Q: What does r2SCAN+D4 give for D022 VPt3 in I4/mmm?
A: The site-resolved spin magnetic moment of V is 1.34 Bohr magnetons and the site-resolved spin magnetic moment of Pt is 0.09 Bohr magnetons.
As measured, VPt3 (phase not stated) has an ordered moment of 1 μB (for V, 1.7 K, atomically ordered).